| formula | space group | method | remark | net magnetization [μ_B/atom] |
|---|---|---|---|---|
| rhombohedral CdPb₂As₂ | R3̄m | r2SCAN+rVV10 | - | 0.00 |
| tetragonal SrCrF₄ | I4/mcm | r2SCAN+U | the magnetic order is undecided | 0.67 |